Task: estimate the r2SCAN result for the Σ5 (310)[001] symmetric tilt grain boundary in fluorite CoSi2 with Ti at the Co site (solute coverage 1.12 atoms/nm²) (remark: not checked against measurements; a lower structure may exist; a lower, rearranged form isn't counted).
Answer: ΔE_seg, most stable site, referenced to the like site in bulk CoSi2 (negative for binding) -1.92 eV